Calculated properties

compound  case  functional  remark  C_Q(⁶⁷Zn) [MHz]
non-crystalline InGaZnO4  Zn atom (bonded to 5 O; 2.54 Å from the defect) at an O vacancy holding two H (charge 0; as two H on metals; the missing O was bonded to 3 In and 1 Ga; nearest metals Ga at 1.7 Å, In at 2.1 Å, In at 2.3 Å, In at 2.6 Å and Zn at 3.4 Å)  LAK on r2SCAN geometries  such values missed their lab check; a learned potential made the glass  5.4